Computed values

formula & symmetry & case & method & remark & result & measured \\
\hline
Ni3Sn & Fm-3m & - & LDA & - & energy of formation -0.18 eV per atom & Ni3Sn (P63/mmc): formation enthalpy = -97.3 kJ/mol, or -0.252 eV/atom (298 K) \\
Pb2NbO4 & I4/mmm & - & PBEsol & - & volume 14.9 Å³ per atom & - \\
lithium lanthanum selenide LiLaSe₂ & R-3m, #166 & - & PBEsol & - & bulk modulus 40 GPa & - \\
ZrRuCoIn intermetallic & F$\bar{4}$3m, #216 & - & r2SCAN & - & transverse speed of sound in a polycrystal 3.119 km/s; elastic Debye temperature 410.9 K & - \\
Cs$_{2}$NaSmCl$_{6}$ (cesium sodium samarium chloride) & Fm$\bar{3}$m, #225 & - & PET-OMat-S (machine-learned potential) & - & volume 33.4 Å³ per atom & - \\
V$_{2}$CSb & P6$_{3}$/mmc, #194 & - & r2SCAN & - & lattice constant a 3.177 Å; lattice constant c 12.40 Å; density 7.220 g/cm³; mean distance to the nearest neighbour 2.255 Å; shortest distance from V to its first shell of neighbours 2.065 Å; longest distance from V to its first shell of neighbours 2.065 Å & - \\
CaInVF6 & P312 & -1% uniaxial strain along [0001] & HSE06 & - & computed band gap 3.39 eV & - \\
Sr4PBiSe & I4mm & - & PBEsol & doubtful: the gap is so narrow that the bands may be inverted & mean electron mass 0.06 electron masses & - \\